compound, system, theory, remark, thermodynamic transition level ε(0/-1) referenced to the valence band maximum of monoclinic HfO2 [eV], thermodynamic transition level ε(-1/-2) referenced to the valence band maximum of monoclinic HfO2 [eV]
Ge on Hf's site near the interface of monoclinic HfO2(001) on amorphous SiO2, "0.5 Å into the monoclinic HfO2 from interface 2, at a site bonded to 7 O", TASK, one site in one model; a metastable level in HSE06; the same calculation in HSE06 missed its lab check, 4.39, 3.64